Ga-Zn-O in the amorphous phase (Ga:Zn at. ratio 1:1), O atom (bonded to 1 Ga and 2 Zn; 2.52 Å from the defect) at an O vacancy holding two H (charge +2; as one H on metal and a hydroxyl; the missing O was bonded to 2 Ga and 1 Zn; nearest metals Zn at 1.7 Å, Ga at 1.8 Å, Ga at 3.0 Å, Ga at 3.1 Å and Ga at 3.6 Å)
functional: HSE06 on r2SCAN geometries
remark: such values missed their lab check; a learned potential made the glass; includes a lasting rearrangement of the glass
¹⁷O quadrupolar coupling constant C_Q: 4.04 MHz

triniobium aluminide (Nb$_{3}$Al) (Pm-3n), site-exchange disorder, long-range order parameter 0.00, where 1 is ordered and 0 random
functional: PBEsol
RMS atomic displacement from lattice sites: 0.17 Å
largest principal strain against the perfect crystal at equal volume, in any cell, uncertain by up to 2 points: 2.6 %

α-cristobalite SiO$_{2}$(101) surface with 4.9 single silanol groups per nm², band of the bend of OH bonded to La and Si (mixed with the bend of OH bonded to Si; Si-O stretch of OH bonded to Si; one mode per cell) at the reacting site before the step La-O-H* + HfCl4 → La-O-HfCl3* + HCl (earlier: LaCp3 binds at O-H and loses Cp as CpH, then H2O replaces the grafted group's Cp with OH, releasing CpH (twice)), 1.6 nm² cell
functional: r2SCAN+rVV10
remark: other bonds also changed, which the equation doesn't show
portion of the band attributable to the stated motion: 29 %

bulk PdCl2 (Pnnm), etch reaction PdCl2(s) + 2 H(Me2amd)(g) → Pd(Me2amd)2(g) + 2 HCl(g) (Me2amd = N,N'-dimethylacetamidinate)
functional: HSE06-D3(BJ)//r2SCAN+rVV10
remark: only r2SCAN+rVV10 has a lab check's verdict
ΔE$_{rxn}$ per atom removed (overall reaction): 2.27 eV

gas-phase dissociative electron attachment e⁻ + WO2(OMe)2 → WO2(OMe)⁻ + OCH3
functional: CCSD(T)//ωB97X-D3(BJ)
remark: not checked against measurements
thermochemical threshold at 0 K: 2.54 eV

c-ZrO$_{2}$ (111) slab in vacuum (Fm-3m, 5 cation layers), with 2 × (O replaced by NH) on each face per 45 Å² cell
functional: one-shot HSE06 on r2SCAN+rVV10 orbitals and geometries
remark: not checked against measurements; the film left that phase as it relaxed, and what it became depends on the search; the bare film was held to its symmetry
energy per O-to-NH exchange on the clean film by reaction with NH$_{3}$ and loss of H$_{2}$O (products minus reactants): 0.784 eV

V_In near the Al$_{2}$O$_{3}$/In-terminated InP(001) interface, 0.2 Å into the InP from interface 1, the upper cation-terminated (001) face of InP against Al2O3, at a site bonded to 3 O + 2 P, Fermi level at the VBM of InP, against tetragonal In
functional: HSE06
remark: one site in one model; includes a wider rearrangement of the stack; not converged with the cell's size; a hybrid's energy for a metal is a doubtful reference; not checked against measurements
formation energy (q = -1): 5.72 eV

reaction NiCp(NO)* → Ni(Cp)* + NO* on Ni-terminated δ-Ni2Si(100) (axes b < a < c) precovered with 4.8 I per nm², 1.05 nm² cell
functional: r2SCAN+rVV10//rev-vdW-DF2
remark: the same calculation in rev-vdW-DF2 missed its lab check on clean surfaces' barriers; no saddle was found on the path
E$_{a}$ along the proposed path (from the adsorbed reactant): 0.30 eV
E$_{max}$ of the proposed path vs. gas-phase reactant: -1.49 eV

Mn substituting for Co at the coincidence interface of B20 CoSi(001) with Ti-terminated TiN(111), one solute atom per 1.15 nm², matched at 6:15 surface cells, rotated by 0°, TiN strained by 1.5% and -2.4%
functional: PBEsol
remark: the same calculation in r2SCAN missed its lab check; an idealized interface, with no sites tried inside the TiN; the interface was relaxed in a higher electronic state; the conductor would break within itself first
Rice-Wang ΔW$_{sep}$ per solute, solute retained on the cleaved TiN surface (< 0 embrittling): 2.32 eV

SiO$_{2}$/4H-SiC(11-20) stack, O atom (bonded to 2 Si at 1.62 to 1.63 Å with an angle of 139°; 3.2 Å from the defect's centre; 3.5 Å into the amorphous SiO2 from the other interface) at interstitial C (charge -1; spin moment 1 μB; 4.5 Å into the amorphous SiO2 from the interface) in a stack
functional: PBEsol ΔSCF on HSE06 geometries
remark: atoms' shifts narrowly missed their lab check; one small model of the interface; the mean of any spin-split line
core-level shift (CLS) of O 1s from its mean binding energy inside the pristine (defect-free) amorphous SiO$_{2}$: -0.23 eV

Ga vacancy near the SiO$_{2}$ interface on both polar faces of GaN, 1.2 Å into the GaN from interface 2, the N face, (000-1), of GaN against SiO2, at a site bonded to 4 N
functional: HSE06
remark: one site in one model; includes a wider rearrangement of the stack; not converged with the cell's size; this method missed its lab check; includes rebonding
defect transition level above the valence band of GaN for charge +1 → 0, without lattice relaxation after the transition: 3.32 eV
energy gained by relaxing the defect in charge state 0 from the geometry of charge state +1: 1.74 eV
defect transition level above the valence band of GaN for charge 0 → +1, without lattice relaxation after the transition: 0.61 eV
energy gained by relaxing the defect in charge state +1 from the geometry of charge state 0: 0.98 eV
1D configuration coordinate offset ΔQ, charge states +1/0: 5.7 amu^½ Å

an extra Mn atom in organosilicate glass (SiCOH) with one methyl group to each Si, charge 0, mean over cells' lowest sites
functional: DD-PBE0 on r2SCAN geometries
remark: not checked against measurements; the glass is a bond-switching model
E$_{sol}$ vs. isolated Mn atom: -0.47 eV